| Crystal | Symmetry | Case | Functional | Density of states N(E) averaged over approximately E$_F$ ± 0.2 eV [states/eV per atom] |
|---|---|---|---|---|
| Al$_4$IrRh$_3$ | P4/mmm | at a pressure of 5 GPa | DFT (r2SCAN) | 0.251 |
| ordered Hf$_{0.5}$Zr$_{0.5}$W$_2$ | F$\bar{4}$3m | - | DFT (PBEsol) | 0.431 |